HSE06 predicts that Ca₆HfO₈ (#225) has an enthalpy of formation of -3.2 eV per atom. r2SCAN predicts that europium oxyhydroxide (#166) has an enthalpy of formation of -2.4 eV per atom. r2SCAN+U predicts that KVWBr₆ (#143) has an enthalpy of formation of -1.1 eV per atom. r2SCAN+rVV10 predicts that Ba₂AcCuSe₄ (#36) has an enthalpy of formation of -2.0 eV per atom. r2SCAN gives zirconium carbosulfide (#160) an enthalpy of formation of -1.5 eV per atom. r2SCAN predicts that Cs₂AgIrO₅ (#42) has an enthalpy of formation of -1.0 eV per atom. PBE gives Cu3TiS3I (R3m) an enthalpy of formation of -0.7 eV per atom. r2SCAN predicts that Ta₂Os₂Ga (#166) has an enthalpy of formation of -0.3 eV per atom.